Simulation summary

## hexagonal ordered BaTe0.5S0.5 in P6_3/mmc
r²SCAN+rVV10 results
root-mean-square displacement of Ba along one axis at 0 K: 0.041 Å
root-mean-square displacement of Te along one axis at 0 K: 0.042 Å
root-mean-square displacement of S along one axis at 0 K: 0.059 Å